HSE06 gives hydrogen interstitial near the interface between monoclinic HfO2(001) and amorphous SiO2 (6.3 Å from interface 1 in a-SiO2, bonded to 1 O for q = +1 and to 1 Si for q = -1) (remark: one site in one model; shallow levels aren't counted; its depth differs with its charge) a thermodynamically stable charge state at EF = E_VBM of monoclinic HfO2 of 1 e and a most stable charge state with the Fermi level at the conduction-band minimum of monoclinic HfO2 of -1 e.